Simulation summary

harmonic transition-state theory on optB88-vdW//rev-vdW-DF2 gives CHCHCCH* → CHCCHC* + H* on Cu(111) (remark: the same calculation in rev-vdW-DF2 missed its lab check on barriers) a log10 of the forward rate constant in s⁻¹ (200 °C) of -4.0, a log10 of the forward rate constant in s⁻¹ (300 °C) of -0.9, a log10 of the forward rate constant in s⁻¹ (400 °C) of 1.2 and a log10 of the backward rate constant in s⁻¹ (300 °C, per site at unit coverages) of 7.5. harmonic transition-state theory on RPBE//rev-vdW-DF2 predicts that N2H4* → 2 NH2* on Br-precovered Mo(110) (3.6 Br/nm²) (in-plane cell area 1.12 nm²) has a log10 of the forward rate constant in s⁻¹ (200 °C) of 10.8, a log10 of the forward rate constant in s⁻¹ (300 °C) of 11.3, a log10 of the forward rate constant in s⁻¹ (400 °C) of 11.6 and a log10 of the backward rate constant in s⁻¹ (300 °C, per site at unit coverages) of -11.1. harmonic transition-state theory on rev-vdW-DF2 predicts that *C2H5 → *CH3CH + *H on RuAl(100) (Al-terminated) (remark: this method missed its lab check on barriers) has a log10 of the forward rate constant in s⁻¹ (200 °C) of -5.5, a log10 of the forward rate constant in s⁻¹ (300 °C) of -2.3, a log10 of the forward rate constant in s⁻¹ (400 °C) of 0.0 and a log10 of the backward rate constant in s⁻¹ (300 °C, per site at unit coverages) of 4.4. harmonic transition-state theory on r²SCAN+rVV10//rev-vdW-DF2 gives the reaction Al(N(CH3)2)(CH3O)* → Al(N(CH3)2)* + CH3O* on Al-terminated Al3Ta(110) (remark: the same calculation in rev-vdW-DF2 missed its lab check on barriers) a log10 of the forward rate constant in s⁻¹ (200 °C) of 4.8, a log10 of the forward rate constant in s⁻¹ (300 °C) of 6.1, a log10 of the forward rate constant in s⁻¹ (400 °C) of 7.0 and a log10 of the backward rate constant in s⁻¹ (300 °C, per site at unit coverages) of 11.5. harmonic transition-state theory on rev-vdW-DF2 gives SiF(CH3)3* → Si(CH3)3* + F* on Ir(111) (remark: this method missed its lab check on barriers) a log10 of the forward rate constant in s⁻¹ (200 °C) of -0.6, a log10 of the forward rate constant in s⁻¹ (300 °C) of 1.6, a log10 of the forward rate constant in s⁻¹ (400 °C) of 3.1, a log10 of the backward rate constant in s⁻¹ (300 °C, per site at unit coverages) of 8.6 and a log10 of the reaction probability per collision from the gas (300 °C) of -10.2. harmonic transition-state theory on r²SCAN+rVV10//rev-vdW-DF2 predicts that acac ligand transfer from adsorbed Rh(acac)2 to the Rh(111) surface leaving adsorbed Rh(acac) (acac: acetylacetonate) (remark: the same calculation in rev-vdW-DF2 missed its lab check on barriers; DFT didn't follow the whole path; the slab's lower magnetic state isn't used) has a log10 of the forward rate constant in s⁻¹ (200 °C) of 0.4, a log10 of the forward rate constant in s⁻¹ (300 °C) of 2.9, a log10 of the forward rate constant in s⁻¹ (400 °C) of 4.6 and a log10 of the backward rate constant in s⁻¹ (300 °C, per site at unit coverages) of 9.3. harmonic transition-state theory on rev-vdW-DF2 predicts that CH(ad) + O(ad) → C(ad) + OH(ad) on (10-15)-oriented Ru (remark: this method missed its lab check on barriers) has a log10 of the forward rate constant in s⁻¹ (200 °C, per site at unit coverages) of 1.3, a log10 of the forward rate constant in s⁻¹ (300 °C, per site at unit coverages) of 3.3, a log10 of the forward rate constant in s⁻¹ (400 °C, per site at unit coverages) of 4.7 and a log10 of the backward rate constant in s⁻¹ (300 °C, per site at unit coverages) of 6.4. harmonic transition-state theory on RPBE//rev-vdW-DF2 gives the reaction Ti(N(CH3)2)Cl2* → Ti(N(CH3)2)Cl* + Cl* on Al-terminated Al3Ti(110) a log10 of the forward rate constant in s⁻¹ (200 °C) of 8.1, a log10 of the forward rate constant in s⁻¹ (300 °C) of 8.8 and a log10 of the forward rate constant in s⁻¹ (400 °C) of 9.4. harmonic transition-state theory on optB88-vdW//rev-vdW-DF2 predicts that the ligand dissociation step Al[MeC(NiPr)2](CH3)2* → Al(CH3)2* + MeC(NiPr)2* on the Al/Co-terminated (110) facet of CoAl (iPr-amd: N,N'-diisopropylacetamidinate) (remark: the same calculation in rev-vdW-DF2 missed its lab check on barriers) has a log10 of the forward rate constant in s⁻¹ (200 °C) of 12.3, a log10 of the forward rate constant in s⁻¹ (300 °C) of 12.5, a log10 of the forward rate constant in s⁻¹ (400 °C) of 12.7, a log10 of the backward rate constant in s⁻¹ (300 °C, per site at unit coverages) of 9.8 and a log10 of the reaction probability per collision from the gas (300 °C) of 0.0. harmonic transition-state theory on optB88-vdW//rev-vdW-DF2 gives the reaction SiH2F2* → SiH2F* + F* on Si-terminated C54-TiSi2(111) (remark: the same calculation in rev-vdW-DF2 missed its lab check on barriers) a log10 of the forward rate constant in s⁻¹ (200 °C) of 3.6, a log10 of the forward rate constant in s⁻¹ (300 °C) of 5.1, a log10 of the forward rate constant in s⁻¹ (400 °C) of 6.1, a log10 of the backward rate constant in s⁻¹ (300 °C, per site at unit coverages) of 6.8 and a log10 of the reaction probability per collision from the gas (300 °C) of -8.1. harmonic transition-state theory on RPBE//rev-vdW-DF2 predicts that SiH3N(CH3)2* → N(CH3)2* + SiH3* on Ni/Si-terminated NiSi(111) with 2.6 Si/nm² preadsorbed (in-plane cell area 1.16 nm²) (remark: may be too fast, as any rise to the separated fragments isn't counted; the reactant is unbound in this method, so this means little) has a log10 of the forward rate constant in s⁻¹ (200 °C) of 8.6, a log10 of the forward rate constant in s⁻¹ (300 °C) of 9.2 and a log10 of the forward rate constant in s⁻¹ (400 °C) of 9.7. harmonic transition-state theory on optB88-vdW//rev-vdW-DF2 gives the reaction Al(CH3CH(CH2)CH3)3* + Ni(tmeda)Cl2* → Al(CH3CH(CH2)CH3)3Cl* + Ni(tmeda)Cl* on Al/Ni-terminated NiAl(110) (tmeda: tetramethylethylenediamine) (remark: the same calculation in rev-vdW-DF2 missed its lab check on barriers; only an estimate, as no saddle converged) a log10 of the forward rate constant in s⁻¹ (200 °C, per site at unit coverages) of 12.0, a log10 of the forward rate constant in s⁻¹ (300 °C, per site at unit coverages) of 11.9, a log10 of the forward rate constant in s⁻¹ (400 °C, per site at unit coverages) of 11.8 and a log10 of the backward rate constant in s⁻¹ (300 °C, per site at unit coverages) of 4.4. harmonic transition-state theory on optB88-vdW//rev-vdW-DF2 predicts that SiCl2CH3* -> SiClCH3* + Cl* on PtSi(011) with Si termination, in the b < a < c setting (remark: the same calculation in rev-vdW-DF2 missed its lab check on barriers) has a log10 of the forward rate constant in s⁻¹ (200 °C) of 7.9, a log10 of the forward rate constant in s⁻¹ (300 °C) of 8.7, a log10 of the forward rate constant in s⁻¹ (400 °C) of 9.3 and a log10 of the backward rate constant in s⁻¹ (300 °C, per site at unit coverages) of 7.1. harmonic transition-state theory on rev-vdW-DF2 predicts that CH3N(C)CH2* → CH3N(C)CH* + H* on Ni(111) (remark: this method missed its lab check on barriers) has a log10 of the forward rate constant in s⁻¹ (200 °C) of 7.4, a log10 of the forward rate constant in s⁻¹ (300 °C) of 8.5, a log10 of the forward rate constant in s⁻¹ (400 °C) of 9.3 and a log10 of the backward rate constant in s⁻¹ (300 °C, per site at unit coverages) of 7.8. harmonic transition-state theory on rev-vdW-DF2 predicts that the reaction Ru(Me-amd)(CO)* → Ru(Me-amd)* + CO* on Ru/Si-terminated CsCl-type RuSi(110) (Me-amd: N,N'-dimethylacetamidinate) (remark: this method missed its lab check on barriers) has a log10 of the forward rate constant in s⁻¹ (200 °C) of 3.0, a log10 of the forward rate constant in s⁻¹ (300 °C) of 4.6, a log10 of the forward rate constant in s⁻¹ (400 °C) of 5.8 and a log10 of the backward rate constant in s⁻¹ (300 °C, per site at unit coverages) of 8.7. harmonic transition-state theory on rev-vdW-DF2 gives the reaction SiHOC(CH3)(CHC(CH3)(O))* → acac* + SiH* on Si-terminated MnP-type RhSi(011) (axes b < a < c) (acac: acetylacetonate) (remark: this method missed its lab check on barriers) a log10 of the forward rate constant in s⁻¹ (200 °C) of -0.2, a log10 of the forward rate constant in s⁻¹ (300 °C) of 2.4, a log10 of the forward rate constant in s⁻¹ (400 °C) of 4.2 and a log10 of the backward rate constant in s⁻¹ (300 °C, per site at unit coverages) of 10.4.